According to DFT-HSE06, Cd2Hg2ZnSe3S2 [Cm] ((100)-plane biaxial strain: -1%) has a volume of 26.2 Å³/atom.
According to r2SCAN50, Cs2InCrBr6 [Fm-3m] (remark: not the ground state) has a net magnetic moment of 0.30 μB/atom.
In experiments on unstrained CdTe (zincblende, F-43m), the hole mass is 0.75 m_e (300 K). According to MVS, CdTe [P42/mnm] (+3.38% shear, axes [001] and [110]) has a hole mass (harmonic mean over directions) of 0.460 m_e.
At the MVS level, TiMnInC [P63mc] shows a density of states within about 0.2 eV of the Fermi level of 0.356 states/eV per atom, a spin polarisation near the Fermi level of -10.95 % and a largest spin moment on one atom of 3.530 μB.
At the DFT-HSE06 level, Al3Ga3S6TeSe2 [Cm] shows a computed smallest direct gap of 1.739 eV and a hole mass (harmonic mean over directions) of 0.734 m_e.
At the DFT-PBEsol level, TiIr [Pm-3m] (8 GPa) (remark: doubtful: two programs disagree under PBEsol) shows a refractive index at 589 nm of 3.349 and an extinction coefficient at 193 nm of 2.406.
According to rev-vdW-DF2, Ge4SnS4Te [R3m] has a computed smallest direct gap of 0.443 eV.
At the DFT-PBEsol level, MoW3Rh8 [Pm] shows a volume of 14.0 Å³/atom.